Si4Ti3W2Zr (No. 38) | r²SCAN+rVV10 (remark: doubtful: it includes the strain energy of another functional's geometry) | energy of mixing from Ti2WSi2 and Zr2WSi2 in the P4/mbm structure 23.69 meV/atom